DFT results

crystal, system, theory, remark, change in ideal tensile strength (ITS) with respect to the undoped grain boundary [%]
Mn substituting for Cu at the Σ5 (310)[001] symmetric tilt grain boundary in fcc Cu, "one Mn atom per 0.20 nm² of boundary, pulled along its normal at 0 K with the lateral lattice held, 40-site bicrystal 3.6 Å across at its narrowest with boundaries 12 Å apart", RPBE, not checked against measurements, 18.7